Simulation summary

crystal & system & functional & remark & result \\
\hline
amorphous HfO$_{2}$ with 6.7 OH/nm² & reaction O-H* + GaCl3 → O-GaCl2* + HCl, 1.19 nm² periodic slab, gas held at 10 Pa & transition-state theory on HSE06-D3(BJ)//r2SCAN+rVV10 & r2SCAN+rVV10 missed its lab check on sticking probabilities; a lower path may exist; an upper limit; one patch of a glass that a learned potential made; the products lie above the transition state; the saddle covers only an earlier part of the step; with estimated vibrations & log10 of the reaction probability at 250 °C 0.0 \\
W(110) (clean surface) & reaction MoO2(acac)2 → C10H13MoO6* + H* (by C-H scission; MoO2(acac)2 = bis(acetylacetonato)dioxomolybdenum) at a full inhibitor layer of butanethiol (bound by BuSH → C4H9S* + ½ H2; 6.1 per nm²), less one molecule per cell,, in-plane cell area 1.48 nm² & r2SCAN+rVV10 & not checked against measurements; an unconfirmed saddle; the reference layer relaxed to a lower form & apparent activation energy relative to the separated reactants 0.69 eV; activation energy E$_{a}$ referenced to the adsorbed state 1.62 eV; shift of the transition-state energy by the inhibitor, inhibited less uninhibited surface, each at its best site 7.00 eV \\